Calculated properties

Q: What does TASK give for a monoclinic Mg3SSe2(010) slab (space group Cc) (12.4 Å slab)?
A: The ionisation energy is 6.47 eV.

Task: estimate the DFT-r2SCAN result for tetragonal MgYPd2 (space group P4/mmm).
Answer: cell parameter a 3.383 Å and unit-cell parameter c 6.544 Å

Q: What does DFT-HSE06 give for the neutral Sb self-interstitial (Sb_{i}) in orthorhombic CdSnAsSb (space group I212121) (32 atoms per supercell)?
A: The computed occupied-unoccupied gap is 0.000 eV.

Task: estimate the r²SCAN+SOC result for rhombohedral Ta3TiV6Cu2 (space group R3m).
Answer: density of states within about 0.4 eV of the Fermi energy 1.104 states/eV per atom

Task: estimate the DFT-PBEsol result for Ga on the Al site (Ga_{Al}) (site 2 of 3) in trigonal CoAl5 (space group P-3m1) (1 in every 20 substituted).
Answer: density of states within about 0.4 eV of the Fermi energy 0.514 states/eV per atom, degree of spin polarisation around E_F -14.46 %, total spin moment per cell 2.13 μB and largest single-site spin moment (m_max) 0.562 μB

Q: What does r²SCAN+rVV10 give for a neutral Nb vacancy (V_{Nb}) in trigonal TiSi2NbC4 (space group P3m1) (32-atom supercell, elemental reference states)?
A: The formation energy E_f is 4.04 eV.

Task: estimate the BLYP result for a tetragonal Rh5Pt2(100) slab (space group I4/mmm) (4.0 Å slab) (remark: doubtful: it includes the strain energy of another functional's geometry).
Answer: γ_surf 1.69 J m-2

Q: What does DFT-HSE06 give for Ge on the Ga site (Ge_{Ga}) in tetragonal Cu2InGaTe4 (space group I-42m) (1 in every 4 substituted) (remark: doubtful: it includes the strain energy of another functional's geometry)?
A: The substitution energy E_sub is 1.61 eV.

Q: What does DFT-r2SCAN give for the (100) surface of V10Mn (space group C2/m) (20.6 Å film)?
A: The average distance from each atom to its closest neighbor is 2.468 Å, the slab thickness d between the centres of the outermost atoms is 19.57 Å and the minimum interatomic distance is 2.300 Å.

Q: What does PET-OMat-S (machine-learned potential) give for a trigonal CoPdSb2(10-10) slab (space group P-3m1) (13.7 Å slab)?
A: The γ_surf is 0.77 J m-2.

Task: estimate the DFT-r2SCAN result for Te on the As site (Te_{As}) (3-fold site) in monoclinic Ba2PtAs2 (space group C2/m) (1 in every 12 substituted).
Answer: cell parameter a 12.21 Å, b-axis length 4.330 Å, unit-cell parameter c 11.80 Å, average distance from the dopant site to its 3 nearest neighbors 2.726 Å and volume change per atom 1.615 %

Task: estimate the DFT (LDA) result for a neutral Bi vacancy in PtPdAuBi (space group F-43m) (32-atom cell, from the pure elements) (remark: doubtful: it includes the strain energy of another functional's geometry).
Answer: formation energy E_f 1.95 eV

Q: What does PET-OMat-S (machine-learned potential) give for a neutral Ti vacancy (V_{Ti}) (next to 3 As, 3 Ga and 2 Ti) in hexagonal Ti10Ga3As3 (space group P-62m) (48-atom supercell, elemental reference states)?
A: The formation energy E_f is 2.01 eV.

Q: What does PET-OMAD-S (machine-learned potential) give for orthorhombic HgZnS2 (space group Pna21) (remark: without LO-TO splitting)?
A: The highest-frequency Γ mode without LO–TO splitting is 320 cm-1.

Task: estimate the DFT-r2SCAN result for Sn on the Tl site (Sn_{Tl}) (8-fold site) in shandite-type Pd3Tl2S2 (1 in every 8 substituted).
Answer: cell parameter a 5.883 Å, unit-cell parameter c 14.05 Å, average distance from the dopant site to its 8 nearest neighbors 2.922 Å and volume change per atom -0.855 %

Q: What does PET-OMAD-S (machine-learned potential) give for a neutral As vacancy (V_{As}) (site 4 of 5) in monoclinic In2Ga4As5Sb (space group Pm) (48-atom supercell, elemental reference states)?
A: The formation energy E_f is 2.26 eV.